Computed values

cesium thallium scandium sulfide (CsTlSc2S4) (P-6m2, #187); r²SCAN + spin-orbit coupling; valence-band spin-splitting energy: 0.00 meV; CB spin splitting: 580 meV
C7H8S3 (P2_12_12_1, #19); r²SCAN + spin-orbit coupling; valence-band spin-splitting energy: 1 meV; CB spin splitting: 1 meV